We ran GGA-PBE on NiAs-type CrSb ((0001)-layered antiferromagnetic order) and found that its lattice constant a is 4.169 Å, its lattice parameter c is 5.358 Å, its density ρ is 7.156 g/cm3 and its average nearest-neighbor distance is 2.717 Å. Measurements on CrSb (NiAs type, P63/mmc) find a = 4.13, c = 5.51 Å. Measurements on CrSb (hexagonal, P63/mmc) find a density of 7.08 g/cm³.